Simulation summary

CaGaGeH (P3m1), +2% biaxial strain in the (0001) plane, other dimensions held / r2SCAN / average electron effective mass: 0.22 mₑ
wurtzite MgO (P63mc), -2.4% uniaxial strain along [1-100] / PBEsol / energy relative to the unstrained structure: 2.362 meV/atom / applied uniaxial stress (σ > 0 for tension): -2.601 GPa